Simulation summary

Crystal & System & Functional & Remark & Log10 of the forward rate constant in s⁻¹ (200 °C) & Log10 of the forward rate constant in s⁻¹ (300 °C) & Log10 of the forward rate constant in s⁻¹ (400 °C) \\
\hline
the reaction RhCl(PF3)2* → Rh(PF3)2* + Cl* on Rh(211) precovered with 11.2 B per nm² & 1.78 nm² cell & harmonic transition-state theory on rev-vdW-DF2 & this method missed its lab check on clean surfaces' barriers; the surface itself rearranges; a bond is so stretched that an adsorbate may be little more than its pieces; it may split as it lands; only an estimate, as no saddle converged; may be too fast, as any rise to the separated fragments isn't counted & 10.3 & 10.7 & 11.0 \\